clean silicon (001) 2×1 surface under an equibiaxial in-plane strain of −1.5%, reaction Ge2H6(g) → GeH3* + GeH3* (dissociative adsorption; the two halves go to facing atoms of two dimer rows) at whichever two nearby dimer atoms give the lowest path (bare Si and bare Si), 2.29 nm² supercell by transition-state theory on rev-vdW-DF2//r²SCAN+rVV10 (remark: r2SCAN+rVV10 missed its lab check on barriers; a state with two lone dangling bonds may have a lower, spin-polarized form) → common logarithm of the rate constant in s⁻¹ for the adsorbed reactant to cross the barrier at 800 °C 9.8, common logarithm of the rate constant in s⁻¹ for the adsorbed reactant to cross the barrier at 1000 °C 10.2
amorphous SiO2 with 4.1 OH per nm², reaction O-SiH(NMe2)2* → O-SiH2(NMe2)* + MeN=CH2 (β-hydride elimination; following O-H* + SiH(NMe2)3 → O-SiH(NMe2)2* + HNMe2; the grafted Si is bonded to one O of the surface), 1.45 nm² cell by transition-state theory on rev-vdW-DF2//r²SCAN+rVV10 (remark: not checked against measurements; one patch of a glass that a learned potential made) → log10 of the rate constant in s⁻¹ at 100 °C -26.2, log10 of the rate constant in s⁻¹ at 200 °C -18.2, log10 of the rate constant in s⁻¹ at 300 °C -12.9, log10 of the rate constant in s⁻¹ at 400 °C -9.2
clean silicon (001) 2×1 surface under an equibiaxial in-plane strain of −3.0%, reaction Sb (second layer) + Si (top layer) → Sb (top layer) + Si (second layer) (direct exchange between the top two layers; the two bonded atoms swap places directly, with no adatom or vacancy to help), 2.22 nm² supercell by transition-state theory on r²SCAN+rVV10 (remark: not checked against measurements) → log10 of the rate constant in s⁻¹ at 400 °C 9.3, log10 of the rate constant in s⁻¹ at 600 °C 10.2, log10 of the rate constant in s⁻¹ at 800 °C 10.7, log10 of the rate constant in s⁻¹ at 1000 °C 11.1
otherwise clean Si(001)-2×1 in which one Ge atom sits in the nearest like top site that has no bond to the site, reaction SiH2* → SiH* + H* (decomposition of an adsorbed fragment; the group's H moves to a surface Si atom that is two bonds from its site) bridging the two atoms of one dimer (Si and Si), 2.36 nm² supercell by transition-state theory on HSE06-D3(BJ)//r²SCAN+rVV10 (remark: r2SCAN+rVV10 missed its lab check on barriers; the path was followed in a higher electronic state) → log10 of the rate constant in s⁻¹ at 400 °C 4.5, log10 of the rate constant in s⁻¹ at 600 °C 6.5, log10 of the rate constant in s⁻¹ at 800 °C 7.7, log10 of the rate constant in s⁻¹ at 1000 °C 8.5
Ge(100)-2×1 with the dangling bond of every dimer atom saturated by one H, etch step (*Ge)2(*GeH)GeF + HF(g) + NH3(g) → (*Ge)2GeF2 + *GeH2 + NH3(g) (HF breaking the Ge-Ge dimer bond, with NH3 as the proton's relay), cell area 1.28 nm² by transition-state theory on HSE06-D3(BJ)//r²SCAN+rVV10 (remark: r2SCAN+rVV10 missed its lab check on barriers) → log10 of the rate constant in s⁻¹ for passage from the adsorbed state through the TS at 25 °C -1.3, log10 of the rate constant in s⁻¹ for passage from the adsorbed state through the TS at 250 °C 4.5, log10 of the rate constant in s⁻¹ for passage from the adsorbed state through the TS at 600 °C 7.5